Crystal & System & Functional & Remark & Result \\
\hline
hydrogenated amorphous silicon carbide (SiC:H) with 42% H (modelled as Si40C44H60) & reaction Si-H + H2S → Si-SH + H2 of one molecule with one Si-H bond, at one 1.49 Å bond picked as typical, with the attacked Si bonded to 2 H and 2 C, and the leaving H to 1 Si & rev-vdW-DF2 on r²SCAN+rVV10 geometries & barely checked against measurements; the glass is a bond-switching model; probably about 0.2 eV too low, to judge by coupled cluster on molecules & energy of the transition state with respect to the separated reactants (free molecule and glass) 2.32 eV; barrier height from the molecule's lowest-energy configuration adjacent to the bond 1.99 eV \\
SiO$_2$(101) surface (α-cristobalite) bearing 4.9 OH/nm² as single silanols & reaction O-SnMe(NMe2)2* + O3 → O-Sn(NMe2)2(OOOMe)* (oxidant's insertion; following O-H* + SnMe(NMe2)3 → O-SnMe(NMe2)2* + HNMe2; the grafted Sn is bonded to one O of the surface), cell cross-section 1.63 nm² parallel to the surface & RPBE//r²SCAN+rVV10 & not checked against measurements; a spin crossing wasn't calculated; a structure isn't fully relaxed; its electronic state is in doubt; one determinant describes ozone poorly & TS energy vs. separated reactants 0.78 eV; reverse barrier height E$_b$,rev 2.14 eV \\
Si$_4$O$_5$N$_2$ with an amorphous structure & reaction Si-N + HCl → Si-Cl + H-N of one molecule with one Si-N bond, a single 1.73 Å bond taken as typical, Si under attack has 2 Si–O and 2 Si–N bonds, leaving N bridges 3 Si with angles of 123° and 125° to the attacked bond & r²SCAN+rVV10 & barely checked against measurements; a learned potential made the glass; probably about 0.2 eV too low, to judge by coupled cluster on molecules; the attacked bond doesn't fully break; a higher saddle may lie on the way & energy of the transition state with respect to the separated reactants (free molecule and glass) 1.10 eV; barrier height from the molecule's lowest-energy configuration adjacent to the bond 0.71 eV \\
GeS$_2$ with an amorphous structure & reaction Ge-S + HCl → Ge-Cl + H-S of one molecule with one Ge-S bond, lowest identified by screening such bonds & rev-vdW-DF2 on r²SCAN+rVV10 geometries & barely checked against measurements; a learned potential made the glass; probably about 0.2 eV too low, to judge by coupled cluster on molecules; the molecule may have easier ways to react; the attacked bond doesn't fully break & energy of the transition state with respect to the separated reactants (free molecule and glass) -0.10 eV \\
amorphous Zn2SiO4 & reaction Si-O + H2 → Si-H + H-O of one molecule with one Si-O bond, at one 1.65 Å bond picked for a low product, with the attacked Si bonded to 4 O, and the leaving O to 1 Si and 2 Zn at angles of 91° and 111° to the bond & r²SCAN on r²SCAN+rVV10 geometries & barely checked against measurements; a learned potential made the glass; other bonds change too; probably about 0.2 eV too low, to judge by coupled cluster on molecules; the search is unsure in glasses with a metal; reducing the cations instead may be far more favourable & energy of the transition state with respect to the separated reactants (free molecule and glass) 2.17 eV; barrier height from the molecule's lowest-energy configuration adjacent to the bond 1.88 eV \\
CaMgSi$_2$O$_6$ with an amorphous structure & reaction Si-O + NH3 → Si-NH2 + H-O of one molecule with one Si-O bond, for cleavage of one 1.65 Å bond chosen for its low final-state energy, with attack on Si bound to 4 O and the leaving O bridging 1 Si and 2 Mg at 113° and 125° to the cleaved bond & PBE0-D3(BJ) on r²SCAN+rVV10 geometries & barely checked against measurements; a learned potential made the glass; probably about 0.2 eV too low, to judge by coupled cluster on molecules; the search is unsure in glasses with a metal & energy of the transition state with respect to the separated reactants (free molecule and glass) 2.12 eV \\
SrTiO$_3$ with an amorphous structure & reaction Sr-O + H2 → Sr-H + H-O of one molecule with one Sr-O bond, at one 2.47 Å Sr–O bond chosen for a low-energy product, with the attacked Sr bonded to 8 O and the leaving O bonded to 1 Ti and 2 Sr at 102° and 117° to the bond & r²SCAN+rVV10 & barely checked against measurements; a learned potential made the glass; other bonds change too; probably about 0.2 eV too low, to judge by coupled cluster on molecules; the search is unsure in glasses with a metal; reducing the cations instead may be far more favourable; the attacked bond doesn't fully break; a higher saddle may lie on the way & energy of the transition state with respect to the separated reactants (free molecule and glass) 0.79 eV; barrier height from the molecule's lowest-energy configuration adjacent to the bond 0.49 eV \\
GeSe with an amorphous structure & reaction Ge-Se + H2O → Ge-OH + H-Se of one molecule with one Ge-Se bond, at one Ge–Se–Ge linkage of 94°, 2.4 Å breaking bond selected for a low-energy final state, target Ge bonded to 4 Se, leaving Se to 2 Ge & rev-vdW-DF2 on r²SCAN+rVV10 geometries & barely checked against measurements; a learned potential made the glass; probably about 0.2 eV too low, to judge by coupled cluster on molecules; a higher saddle may lie on the way & energy of the transition state with respect to the separated reactants (free molecule and glass) 0.83 eV; barrier height from the molecule's lowest-energy configuration adjacent to the bond 0.99 eV \\
amorphous InGaZnO4 & reaction Ga-O + H2O → Ga-OH + H-O of one molecule with one Ga-O bond, mean over 3 typical bonds & rev-vdW-DF2 on r²SCAN+rVV10 geometries & barely checked against measurements; a learned potential made the glass; probably about 0.2 eV too low, to judge by coupled cluster on molecules; the search is unsure in glasses with a metal; many such bonds gave no path; at some sites the attacked bond doesn't fully break; at some sites it includes a lasting rearrangement of the glass; at some sites a higher saddle may lie on the way & energy of the transition state with respect to the separated reactants (free molecule and glass) 1.54 eV \\
As$_2$Se$_3$ with an amorphous structure & reaction As-Se + HF → As-F + H-Se of one molecule with one As-Se bond, one scissile bond of 2.41 Å selected for a low-lying transition state, with 3 Se around the target As and 2 As around the leaving Se, whose other bond is at 89° to it & rev-vdW-DF2 on r²SCAN+rVV10 geometries & barely checked against measurements; a learned potential made the glass; probably about 0.2 eV too low, to judge by coupled cluster on molecules & energy of the transition state with respect to the separated reactants (free molecule and glass) 0.41 eV; barrier height from the molecule's lowest-energy configuration adjacent to the bond 0.84 eV \\
TiO$_2$ with an amorphous structure & reaction Ti-O + H2S → Ti-SH + H-O of one molecule with one Ti-O bond, one representative bond, d(Ti–O) = 1.96 Å, forming ∠Ti–O–Ti = 99° and 102°, attacked Ti bound to 6 O, leaving O to 3 Ti & r²SCAN+rVV10 & barely checked against measurements; a learned potential made the glass; other bonds change too; probably about 0.2 eV too low, to judge by coupled cluster on molecules; the search is unsure in glasses with a metal; the attacked bond doesn't fully break & energy of the transition state with respect to the separated reactants (free molecule and glass) 3.29 eV; barrier height from the molecule's lowest-energy configuration adjacent to the bond 0.79 eV \\
Si(100)-(2×1), with one NH2 and one H on each dimer, and every NH2 on the same side of the row & etch step (*Si)2(*SiH)Si(NH2) + HCl(g) → (*Si)2SiCl(NH2) + *SiH2 (HCl breaking the Si-Si dimer bond), 1.18 nm² cell & RPBE//r²SCAN+rVV10 & r2SCAN+rVV10 missed its lab check on barriers; a higher saddle may lie on the way & E$_{TS}$ (relative to separated reactants) 1.11 eV; back-reaction barrier 1.36 eV \\
Zr$_2$Al$_2$O$_7$ with an amorphous structure & reaction Al-O + H2 → Al-H + H-O of one molecule with one Al-O bond, one representative site: d(Al–O) = 1.73 Å, attacked Al neighbors 4 O, leaving O neighbors 2 Al + 1 Zr, ∠Al–O–X = 117°, 130° from this bond & r²SCAN on r²SCAN+rVV10 geometries & barely checked against measurements; a learned potential made the glass; other bonds change too; probably about 0.2 eV too low, to judge by coupled cluster on molecules; the search is unsure in glasses with a metal; the attacked bond doesn't fully break & energy of the transition state with respect to the separated reactants (free molecule and glass) 2.38 eV \\
Hf$_2$Si$_2$O$_5$N$_2$ with an amorphous structure & reaction Si-O + NH3 → Si-NH2 + H-O of one molecule with one Si-O bond, average of 3 typical bonds & rev-vdW-DF2 on r²SCAN+rVV10 geometries & barely checked against measurements; a learned potential made the glass; probably about 0.2 eV too low, to judge by coupled cluster on molecules; the search is unsure in glasses with a metal; a higher saddle may lie on the way; at some sites a higher saddle may lie on the way; at some sites it includes a lasting rearrangement of the glass & energy of the transition state with respect to the separated reactants (free molecule and glass) 2.90 eV \\
MgSiO$_3$ with an amorphous structure & reaction Si-O + H2 → Si-H + H-O of one molecule with one Si-O bond, at one 1.65 Å bond between the attacked Si (bonded to 4 O) and the leaving O (bonded to 1 Si and 2 Mg, at 93° and 113° to the bond), selected for its low transition state & r²SCAN+rVV10 & barely checked against measurements; a learned potential made the glass; other bonds change too; probably about 0.2 eV too low, to judge by coupled cluster on molecules; the search is unsure in glasses with a metal; the highest of 2 saddles & energy of the transition state with respect to the separated reactants (free molecule and glass) 1.60 eV; barrier height from the molecule's lowest-energy configuration adjacent to the bond 1.49 eV \\
β-Si3N4(0001) with 6.0 OH and 6.0 NH per nm² & etch step (*N)2(*NH)Si(OH) + HF(g) + NH3(g) → (*N)2SiF(OH)···*NH2 + NH3(g) (HF adding across the Si-N back bond (to *NH), with NH3 as the proton's relay), 1.50 nm² cell & RPBE//r²SCAN+rVV10 & r2SCAN+rVV10 missed its lab check on barriers; a higher saddle may lie on the way; a lower path may exist; the saddle covers only a later part of the step; the surface is metastable, as it has a lower form & E$_{TS}$ (relative to separated reactants) 0.82 eV \\